Calculated properties

Task: estimate the CCSD(T)//ωB97X-D3(BJ) result for the loss of Cl⁻ from GeCl2(C2H4) on gas-phase electron attachment to leave neutral GeCl(C2H4) (remark: not checked against measurements).
Answer: E_th (thermochemical, 0 K) 0.12 eV

Task: estimate the scalar-relativistic LDA result for an isolated pair of neutral Zr and Pd atoms (lowest electronic state found, classical scattering by the repulsive part of the potential, by centre-of-mass energy) (remark: not checked against measurements).
Answer: elastic momentum-transfer cross section Q_m at 100 eV 4.52 Å², elastic momentum-transfer cross section Q_m at 300 eV 3.01 Å², elastic momentum-transfer cross section Q_m at 1000 eV 1.76 Å² and elastic momentum-transfer cross section Q_m at 3000 eV 0.939 Å²

Q: What does ωB97M-V//ωB97X-D3(BJ) give for electron-attachment-induced dissociation of gaseous CoI into Co⁻ and a neutral iodine atom (remark: not checked against measurements; includes a large, rough spin-orbit shift)?
A: The E_th (thermochemical, 0 K) is 1.93 eV.

Task: estimate the ωB97M-V//ωB97X-D3(BJ) result for the gas-phase dissociative electron attachment e⁻ + YCl3(OH2) → YCl3⁻ + H2O (remark: not checked against measurements).
Answer: E_th (thermochemical, 0 K) -0.27 eV

Task: estimate the HSE06 on r²SCAN geometries result for a Ga atom (with a share of the trapped electrons; neighbours O at 1.87, 1.87 and 1.96 Å; nearest metal Ga at 2.50 Å; 1.51 Å from the defect) at an O vacancy (charge 0; the missing O was bonded to 3 Ga; nearest metals Ga at 1.5 Å, Ga at 1.7 Å, Ga at 2.5 Å, In at 3.0 Å and Ga at 3.3 Å) in amorphous In-Ga oxide (In:Ga = 1:1) (remark: such values missed their lab check; a learned potential made the glass; the sign means little, as η is near 1).
Answer: NQCC C_Q for Ga-71 -20.0 MHz and quadrupole asymmetry parameter η 0.88

Q: What does PBE0-D3(BJ)//ωB97X-D3(BJ) give for the gas-phase dissociative ionization e⁻ + FeCpCl → FeCp⁺ + Cl + 2 e⁻ (remark: not checked against measurements)?
A: The E_th (thermochemical, 0 K) is 11.35 eV.

Task: estimate the r²SCAN + Kubo-Greenwood on PBEsol geometries result for randomly located hydrogen interstitial defects (H_i) in NiSi (Pnma, no. 62) (defect-to-lattice-site ratio 3.1:100, frozen ions, orientationally averaged) (remark: not checked against measurements; the extrapolation to zero broadening is over 20% unsure; may be somewhat high, as the method gives the perfect crystal a resistivity too).
Answer: residual (zero-temperature) resistivity 3.6 micro-ohm cm and ratio of residual resistivity ρ_0 to defect content 1.2 μΩ cm per % of sites

Task: estimate the optB88-vdW//r²SCAN+rVV10 result for the reaction RuO4 → RuO3* + O* at a full inhibitor layer of acetylacetone (enol) (bound by Hacac → C5H7O2* + ½ H2; 3.4 per nm²), less one molecule per cell, on pristine (100) surface of TiN (supercell area of 1.78 nm²) (remark: not checked against measurements; from a constrained structure, not a true saddle; its electronic state is in doubt; other bonds change too).
Answer: saddle-point energy relative to the isolated reactants -6.01 eV and shift of the transition-state energy by the inhibitor, inhibited less uninhibited surface, each at its best site 0.06 eV

Task: estimate the ωB97M-V//ωB97X-D3(BJ) result for the gas-phase dissociative ionization e⁻ + Si(OH)3(OMe) → Si(OH)2(OMe)⁺ + OH + 2 e⁻ (remark: not checked against measurements).
Answer: E_th (thermochemical, 0 K) 12.27 eV

Q: What does PBEsol give for a cluster of 5 Sb atoms on α-cristobalite SiO2(101) with 4.9 surface F per nm² (lowest-energy structure found, unreacted with the surface) (remark: the same calculation in r2SCAN+rVV10 missed its lab check)?
A: The binding energy per atom relative to isolated adatoms (positive = bound) is 2.45 eV, the energy to remove one atom from the cluster as an isolated adatom is 1.81 eV, the E_bind per atom, free-atom reference (positive = stable) is 2.48 eV and the energy cost of dividing into two surface-bound clusters with 3 and 2 atoms is 2.66 eV.

Task: estimate the HSE06 result for Rh on Ge's site in GeSi3 (P-4m2) (an ordered alloy, with the pure elements as reservoirs) (remark: a hybrid suits this metal reservoir poorly; not checked against measurements).
Answer: energy of defect formation with the Fermi level at the gap centre 0.36 eV, ground-state defect charge for E_F − E_V = E_g/2 0.00 e, E_f(q = +1, E_F = E_VBM) -0.07 eV, E_f(q = 0, E_F = E_VBM) 0.36 eV and E_f(q = -1, E_F = E_VBM) 1.07 eV

Task: estimate the RPBE result for Ar on the Co site in CoSi (P213, no. 198) (remark: not checked against measurements).
Answer: relative formation energy of Ar (most stable site = 0) under extreme Co-rich conditions, at which a native defect forms at no energy cost 2.88 eV, relative formation energy of Ar (most stable site = 0) under extreme Si-rich conditions, at which a native defect forms at no energy cost 0.00 eV and formation energy relative to the most stable Ar site, at the midpoint of the chemical potential range 1.15 eV

Task: estimate the rev-vdW-DF2//r²SCAN+rVV10 result for the reaction MoOF4 → MoOF3* + F* at a full inhibitor layer of acetylacetone (enol) (bound by Hacac + NH2* → C5H7O2* + NH3; 3.4 per nm²), less one molecule per cell, on NH2/NH-terminated amorphous Si3N4 (4.3 NH2/nm², 4.3 NH/nm²) (supercell area of 1.16 nm²) (remark: not checked against measurements; an unconfirmed saddle; its edge-sharing tetrahedra may be unusually reactive; one patch of a glass that a learned potential made; other bonds change too; the slab has a lower form).
Answer: saddle-point energy relative to the isolated reactants 0.91 eV, activation barrier from the adsorbed state 1.97 eV and shift of the transition-state energy by the inhibitor, inhibited less uninhibited surface, each at its best site 1.18 eV

Task: estimate the PBE0-D3(BJ)/SMD//B3LYP-D4 result for the aqueous cleavage of the Ge-Ge bond of GeH(GeH3)(OH)-GeH3 (a cluster model of germanium) by F⁻ (3 further explicit waters, etchant at 1 mol/L, direct path with no adduct) (remark: this method missed its lab check).
Answer: free energy of the pre-reaction complex with respect to the isolated reactants at 25 °C 26.0 kJ mol⁻¹, Gibbs free energy of the first transition state (Ge-F bond formation and Ge-Ge bond cleavage) relative to the separated reactants at 25 °C 119.4 kJ mol⁻¹, G_rel of the intermediate after bond scission and attachment of a new group to the center (25 °C, reference: separated reactants) 110.9 kJ mol⁻¹, Gibbs free energy change from the isolated reactants to the second transition state (hydrogen transfer) at 25 °C 124.6 kJ mol⁻¹ and relative free energy of the product complex (PC) at 25 °C, with the sum of the isolated reactants set to zero 62.4 kJ mol⁻¹

Task: estimate the r²SCAN+rVV10 result for one Au atom on free-standing monolayer 1H-MoSe2 with a vacancy of one Mo and three of its Se neighbours (cut from the upper face) (remark: this method missed its lab check).
Answer: adsorption energy at the most stable site, relative to the isolated atom (positive = bound) 3.67 eV, E_TS − E_free atom for penetration through the sheet -3.20 eV, E_f at the lowest-energy site (μ_Au = bulk Au) 0.15 eV, energy relative to bulk Au at the transition state for passing through 0.62 eV, energy at the most stable site relative to an adatom on the pristine sheet -2.63 eV and relative energy of the pass-through transition state (zero: adatom on pristine sheet) -2.16 eV

Q: What does rev-vdW-DF2 give for CH2 on Mo/N-terminated β-Mo2N(001) (remark: this method missed its lab check)?
A: The formation energy with CH4(g) and H2(g) as reference states is 0.44 eV.

Q: What does HSE06 give for wurtzite AlN with Zn on 6.25% of the cation sites and Mo on 2.08% of the cation sites (stress-free, one quasi-random Al44Zn3MoN48 cell) (remark: not checked against measurements)?
A: The lattice parameter a is 3.124 Å and the lattice parameter c is 4.990 Å.

Task: estimate the transition-state theory on CCSD(T)//ωB97M-V with Lindemann falloff result for the gas-phase reaction Ni(dmap)2 → NiH(dmap) + CH3N(CH3)CH2C(CH3)O (dmap: 1-dimethylamino-2-propoxide) (remark: the same calculation in ωB97M-V missed its lab check on main-group rates; the saddle lies below the separated products; a ground state's spin is unsure; the products need a change of spin).
Answer: log10 of the first-order rate constant in s⁻¹ at 300 °C under 100 Pa of N2 -1.6

Task: estimate the r²SCAN-D4/SMD//B3LYP-D4 with no outer waters result for the aqueous conversion of [Ga(HP2O7)(OH)(H2O)3]⁻ (octahedral, singlet, ligand bound by 2 phosphoryl O, protonated at phosphoryl O) to [Ga(H2P2O7)(OH)2(H2O)2]⁻ (octahedral, singlet, ligand bound by 2 phosphoryl O, protonated at phosphoryl O ×2) (balanced by liquid water; ligand, in any protonation state: pyrophosphate) (remark: not checked against measurements).
Answer: ΔG°(25 °C) 0.1 kJ mol⁻¹

Q: What does scalar-relativistic PBE0 give for a neutral Al atom interacting with a neutral Zn atom in vacuum (lowest electronic state found, head-on collision, vs. center-of-mass energy) (remark: not checked against measurements)?
A: The closest-approach distance at 1 eV is 1.992 Å, the closest-approach distance at 3 eV is 1.780 Å, the closest-approach distance at 10 eV is 1.471 Å, the closest-approach distance at 30 eV is 1.167 Å, the closest-approach distance at 100 eV is 0.891 Å and the closest-approach distance at 300 eV is 0.679 Å.

Task: estimate the rev-vdW-DF2 result for an adlayer of CH3 on Si-terminated CoSi2(111) (1.12 nm² cell) (remark: not checked against measurements; the surface itself rearranges; the thin slab's top layer has slid).
Answer: mean energy of adsorption per adsorbed species at 8.1 nm⁻² (more negative = stronger binding, zero = unbound) -2.49 eV, mean energy of adsorption per adsorbed species at 9.0 nm⁻² (more negative = stronger binding, zero = unbound) -2.28 eV and mean energy of adsorption per adsorbed species at 9.9 nm⁻² (more negative = stronger binding, zero = unbound) -2.10 eV

Q: What does LC-ωPBE-D3(BJ)/SMD//B3LYP-D4 give for the aqueous cleavage of the Si-Si bond of SiH2(OH)-SiH2CH3 (a cluster model of carbon-doped silicon) by water (direct mechanism in pure water, no adduct, 3 extra explicit H2O) (remark: this method missed its lab check)?
A: The free energy of activation ΔG_act (25 °C, max. rise from reactants or any prior minimum) is 146.5 kJ mol⁻¹ and the log10 k (Eyring, per bond, k in s⁻¹, 25 °C, pure water) is -12.9.

Task: estimate the transition-state theory on r²SCAN+rVV10 result for one Kr atom in organosilicate glass (SiCOH) with one methyl group to three Si (modelled as Si30C10O55H30) (at one cell's bottleneck, centred 1.23 Å from the nearest atom of the undisturbed glass, closest contact Kr to H 2.73 Å) (remark: not checked against measurements; the glass is a bond-switching model; uncertain by an order of magnitude or more; a real film may be far more permeable).
Answer: log10(P in mol/m/s/Pa) for the given cell, dilute-gas regime, 25 °C -27.0, log10(P in mol/m/s/Pa) for the given cell, dilute-gas regime, 200 °C -22.2 and log10(P in mol/m/s/Pa) for the given cell, dilute-gas regime, 400 °C -19.7

Task: estimate the r²SCAN ΔSCF result for an In atom (with a share of the trapped electrons; neighbours O at 2.13, 2.14 and 2.29 Å; nearest metal In at 2.92 Å; 2.65 Å from the defect) at interstitial H (charge -1; as a hydroxyl; nearest metals Zn at 2.4 Å, Ga at 2.6 Å, In at 2.6 Å, In at 2.7 Å and Ga at 2.9 Å) in low-density amorphous structure of InGaZnO4 at 5.24 grams per cubic centimetre (remark: not checked against measurements; a learned potential made the glass; metals trap two of the electrons, and in HSE06 such forms are almost never as stable as charge +1; without the cell's charged background, about 0.2 eV higher per unit of positive charge).
Answer: In 3d binding energy relative to the average for indium in the defect-free film -0.16 eV